DFT results

[SevenNet-l3i5 (machine-learned potential)] Sc2PbSnO6 (R3), +3% biaxial strain in the (0001) plane: atomic volume = 13.9 Å³ per atom